Calculated properties

With DD-r²SCAN, we obtain for an aluminum atom occupying a germanium lattice site in hexagonal GeO<sub>2</sub> (M<sub>tot</sub> = 2 μ_B at q = +1, M<sub>tot</sub> = 1 μ_B at q = 0, metastable state at q = +1) an offset ΔQ of the potential energy curve minima for charge states +1 and 0 of 4.23 amu^½ Å and a largest atomic displacement between the +1 and 0 charge states of 0.33 Å.

With rev-vdW-DF2 on r²SCAN+rVV10 geometries, we obtain for the reaction Ti-O + H2 → Ti-H + H-O of one molecule with one Ti-O bond in amorphous SrTiO3 (lowest found in a search over such bonds) (remark: barely checked against measurements; a learned potential made the glass; probably about 0.2 eV too low, to judge by coupled cluster on molecules; the search is unsure in glasses with a metal; reducing the cations instead may be far more favourable; the attacked bond doesn't fully break) an E(TS) − E(free molecule) − E(empty glass) of 0.85 eV.

Calculations on the aqueous equilibrium [WO2(C2HO4)(C2O4)(H2O)]⁻ + C2H2O4 ⇌ [WO(C2HO4)(C2O4)2(H2O)]⁻ + H2O (ligand, in any protonation state: oxalate) with LC-ωPBE-D3(BJ)/SMD//B3LYP-D4 with no outer waters (remark: not checked against measurements, and ωB97M-V/SMD's mean absolute error on binding constants is 9.3 log units) yield a logarithm of the equilibrium constant (log_10 K) at 25 °C of -3.7.

Calculations on a shorted capacitor of monoclinic (P21/c) ZrO2 (001) between Pt(110) electrodes (8 cation planes thick, clamped to the polar phase's lattice, twofold axis a along the polar phase's long axis, fcc Pt strained to fit the film, abrupt single-domain model) with r²SCAN+rVV10 (remark: not checked against measurements; the electrode is strained by up to 5.3%; an electrode reconstructed) yield an absolute value of the out-of-plane field E<sub>z</sub> in the film of 0.9 MV/cm.

Calculations on an O atom (bonded to 2 Ga and 1 Zn; 3.87 Å from the defect) at an O vacancy with one H 2.6 Å away (charge -1; as H on metal; the missing O was bonded to 1 Ga and 3 Zn; the metals nearest to the vacant site are Ga at 1.5 Å, Zn at 1.7 Å, Zn at 1.8 Å, Zn at 3.0 Å and Ga at 3.3 Å) in non-crystalline In–Ga–Zn oxide with [In]:[Ga]:[Zn] = 1:3:2 with DFT (r2SCAN) (remark: such values missed their lab check; a learned potential made the glass; metals trap two of the electrons, and in HSE06 such forms are almost never as stable as charge +1) yield a ¹⁷O quadrupole coupling C_Q (eQV_zz/h) of 3.78 MHz and an EFG tensor asymmetry of 0.15.

With r²SCAN-D4/SMD//B3LYP-D4, we obtain for the aqueous cleavage of the Ge-O bond of GeH2(GeH3)-OH (a cluster model of germanium) by F⁻ (3 additional explicit H₂O, etchant at 1 mol L⁻¹, associative reaction path) (remark: this method missed its lab check; rough, as its top isn't a saddle) a log10 of the Eyring rate constant per bond (s⁻¹) at 25 °C and 1 M etchant of -1.0.

With optB86b-vdW, we obtain for a bilayer of GaSe-type Ga2SSe (S-Ga-Ga-Se from the bottom) on GaSe in AbbA BccB stacking (anion positions in capital letters, lowest plane first, strained to remove the lattice mismatch) (remark: not checked against measurements; sensitive to the choice of valence shells) a vertical separation between the closest atomic planes of neighboring layers of 3.151 Å.

With ωB97M-V//ωB97X-D3(BJ), we obtain for an intermediate of the gas-phase protolysis IrCl(CO)3 + CH3CH(CH3)OH → Ir(CH3CH(CH3)O)(CO)3 + HCl (singlet, whose only reacting bonds are the old H-O and the new Ir-O, off the path) (remark: not checked against measurements) a relative enthalpy at 298 K (vs. separated reactants) of 43.9 kJ mol⁻¹.

With RPBE on r²SCAN geometries, we obtain for an extra Li atom in amorphous W36Si14N50 (relaxed from the largest voids, mean over sites) (remark: the same calculation in r2SCAN missed its lab check; a learned potential made the glass; an estimate, as the glass settled further at some sites; single hops understate the barrier to diffusion) a saddle-point energy of the lowest-barrier hop relative to bulk Li of -0.24 eV.

With LC-ωPBE-D3(BJ)/SMD//B3LYP-D4, we obtain for Si-H bond oxidation by H<sub>2</sub>O<sub>2</sub> in aqueous solution (Si cluster model Si(SiH<sub>3</sub>)<sub>3</sub>-H) (single-step oxidation in 1 M etchant, 3 extra water molecules treated explicitly) (remark: this method missed its lab check) an activation free energy at 25 °C (largest rise from the reactants or any earlier minimum) of 167.4 kJ mol⁻¹ and a log10 of the Eyring rate constant per bond (s⁻¹) at 25 °C and 1 M etchant of -16.5.

Calculations on an As dangling bond (backed by two Ga) with S in place of the As near the interface of Al2O3 on As-terminated GaAs(001) (0.7 Å into the GaAs from interface 1, the upper As-terminated (001) face of GaAs against Al2O3) with hybrid DFT (HSE06) (remark: one site in one model) yield a net spin magnetic moment in charge state +1 of 1 μB, a shortest bond distance from the S atom, to a neighbouring Ga, charge state +1 of 2.286 Å, an IAO partial charge on S (charge state +1) of -0.40 e and a maximum on-site spin moment from Hirshfeld partitioning, on As, charge state +1 of 0.67 μB.

With RPBE ΔSCF on r²SCAN+rVV10 geometries, we obtain for an O atom (in Cl2MoO; bonded to Mo, and to Rh of the surface) of reacted MoOCl4 (split into Cl2MoO (on Rh) and 2 × Cl (on Rh)) on clean Rh(111) (θ = 1.01 nm⁻²) (remark: not checked against measurements; other products may be lower) an O 1s binding energy shift relative to O bonded to Mo in gas-phase MoOCl<sub>4</sub> (work function of the adsorbate-free surface added) of -3.67 eV.

With r²SCAN+rVV10 with PBEsol's Born charges and ε∞, we obtain for TiO<sub>2</sub> in the anatase structure with 1 interstitial Zn accompanying 1 Zn-for-Ti substitution per 16 formula units (energetically lowest configuration found, stress-free, space group Pmm2, axes from ideal anatase (a ≤ b), single-domain state, 0 K, at constant strain) (remark: this method missed its lab check; functionals give different space groups; the cell is polar, so this may be a frozen ferroelectric's response) a directionally averaged static relative permittivity ε<sub>r</sub> of 79.9, a static ε<sub>r</sub> (E ∥ a) of 142, a total (electronic + ionic) dielectric constant along b of 72.0 and a static permittivity ε<sub>c</sub> of 26.2.

With DFT (r2SCAN), we obtain for an In atom (bonded to 5 O; to 6 O without the defect; 2.54 Å from the defect) at interstitial H (charge -1; as H on metal; nearest metals In at 1.9 Å, In at 1.9 Å, In at 2.5 Å, In at 3.1 Å and In at 3.4 Å) in amorphous InZnO_x (In/Zn = 2/1) (remark: such values missed their lab check, which had only other elements; a learned potential made the glass; the structure isn't a minimum in HSE06; usually not the lowest form at this charge; includes a lasting rearrangement of the glass) a ¹¹⁵In C_Q of -263 MHz and an EFG tensor asymmetry of 0.63.

Calculations on Tl dopant on the Si lattice site at the positive (interstitial) Frank partial in Si [Fd-3m] (Burgers vector 1/3⟨111⟩, line along ⟨110⟩, fault plane (111), core structure: 5/7 ring, with every atom fourfold, one defect per 15.4 Å of line) with dielectric-dependent r²SCAN hybrid on r²SCAN geometries (remark: the same calculation in r2SCAN missed its lab check) yield a binding energy to the dislocation (positive = attractive) for a mid-gap Fermi level, charge state +1 at the core and -1 in the bulk of 1.16 eV.

With LC-ωPBE-D3(BJ)/SMD//B3LYP-D4, we obtain for H<sub>3</sub>PO<sub>4</sub>-promoted Si–N hydrolysis of the silicon nitride model cluster SiF<sub>3</sub>-NHSiH<sub>3</sub> in water (3 additional explicit H₂O, etchant at 1 mol L⁻¹, associative reaction path) (remark: this method missed its lab check) a G(first intermediate, adduct) − G(separated reactants) at 25 °C of -5.1 kJ mol⁻¹.

With DFT-PBEsol, we obtain for the Sn solute atom at the (111) surface of Co [Fm-3m] (Sn dopant occupying a step-edge Co lattice site, one dopant per 7.3 Å step length, non-reconstructed (332) vicinal slab, 11.3 Å terraces, close-packed B-step with a triangular microfacet) a Sn site moment, m(Sn) of 0.1 μB.

With TASK on r²SCAN geometries, we obtain for Zn2SnO4 (P4122) with Ce on 6.25% of the Zn sites (1.5×10²¹ cm⁻³) (periodic array of neutral dopants, site beside 4 O, at the undoped r2SCAN lattice, site symmetry 2, no spin-orbit coupling) (remark: not checked against measurements) a dopant-induced shift ΔE of the lowest-lying sublevel of the minority-spin valence-band edge of -0.181 eV, a spectral weight of the lowest VBM-derived level (minority spin) of 15 %, a ΔE<sub>VBM</sub> (doped − undoped, 2nd-lowest sublevel, minority spin) of -0.114 eV, a spectral weight of the 2nd-lowest sublevel of the split VB edge for minority spin of 19 %, a shift on doping of the third-lowest level into which the valence band edge splits, minority spin of -0.043 eV and a spectral weight of the third-lowest level into which the valence band edge splits, minority spin of 14 %.

With r²SCAN on HSE06 geometries, we obtain for a defect pair of a zinc atom occupying an aluminum lattice site and a carbon atom occupying an aluminum lattice site in alpha-Al<sub>2</sub>O<sub>3</sub> [R-3c] (charge +1, spin 1/2, about C1 symmetry, nucleus: O with 4 Al at 1.84 to 1.98 Å, 2.63 Å from the atom with the most spin) an e²qQ/h for ¹⁷O of 2.08 MHz and a ∫(ρ↑ − ρ↓) dV over the atom's Voronoi cell of 0.018 electrons.

Calculations on interstitial O near the interface of amorphous SiO2 on amorphous InGaZnO4 (model 2) (1.1 Å into the amorphous SiO2 from interface 2, bonded to 1 In + 1 O at charge +1, bonded to 3 In at charge -2) with hybrid DFT (HSE06) (remark: one site in one model; a metastable level; the glass itself may hold the carrier; includes a wider rearrangement of the stack; the defect moves or rebonds away from this site; not converged with the cell's size; this method missed its lab check) yield an ε(-1/-2) − E<sub>VBM</sub>, a-SiO<sub>2</sub> of 1.70 eV and a trap level (-1/-2) below E<sub>C</sub> of a-SiO<sub>2</sub> of 5.77 eV.

With B3LYP-D4/C-PCM, we obtain for the fourth intermediate in the aqueous cleavage of the Si-O bond of SiF3-OSiH3 (a cluster model of SiO2) by F⁻ (4 further explicit waters, etchant at 1 mol/L, associative path; at this point: adduct) a distance between the central Si and the leaving O of 1.954 Å.

Calculations on the homogeneous gas-phase protolytic reaction between SiHCl<sub>2</sub>N(CH<sub>3</sub>)<sub>2</sub> and HCl producing SiCl<sub>3</sub>N(CH<sub>3</sub>)<sub>2</sub> and H<sub>2</sub> with PW6B95-D3(BJ)//ωB97X-D3(BJ) (remark: the same calculation in ωB97M-V missed its lab check on activation energies) yield an activation enthalpy ΔH‡ at 298 K for the singlet pathway from isolated reactants of 141.2 kJ mol⁻¹.

Calculations on polar orthorhombic (Pca21) HfO<sub>2</sub> with Y on 6.25% of the cation sites and Nb on 6.25% of the cation sites (in-plane lattice fixed to the polar phase's (001) plane at +2% biaxial strain, most stable orientation of this phase, one Hf<sub>28</sub>Y<sub>2</sub>Nb<sub>2</sub>O<sub>64</sub> special quasirandom structure) with HSE06 on r²SCAN+rVV10 geometries (remark: not checked against measurements) yield a top of the occupied states relative to that of the polar orthorhombic Pca2_1 film, anion-aligned of -0.02 eV and a conduction band edge relative to that of the polar Pca21 film, with levels aligned at the anions of 0.00 eV.

With ωB97M-V//ωB97X-D3(BJ), we obtain for the gas-phase dissociation WCl5(py)⁻ → WCl4(py)⁻ + Cl (py: pyridine) (remark: not checked against measurements) an energy change on dissociation at 0 K of 3.89 eV.